Simulation summary

When solid Co2(C8H12O)(CO)6 (C8H12O has SMILES C#CC1(O)CCCCC1) (molecular crystal, space group P-1, 4 formula units per primitive cell) is calculated with rev-vdW-DF2, the mean Co-C bond length is 1.856 Å, the mean bridged Co-Co distance is 2.453 Å, the nearest O–H distance between neighboring molecules is 1.79 Å, the nearest C–H distance between neighboring molecules is 2.59 Å, the smallest intermolecular O–O separation is 2.78 Å and the nearest Co–O distance between neighboring molecules is 3.83 Å.